Calculated properties

With LAK, we obtain for a neutral Ga monovacancy (V_Ga) (site 4 of 4) in Ga4AlBP6 [P3m1] (supercell of 48 atoms) a computed widest DOS gap near the Fermi level E_F of 0.570 eV and a computed highest occupied to lowest unoccupied eigenvalue gap of 0.000 eV.
Calculations on Ta16Ru2C9 [C2/m] (middle pair) with HSEsol (remark: doubtful: it includes the strain energy of another functional's geometry) yield a defect–defect interaction energy (negative if attractive) of -0.169 eV.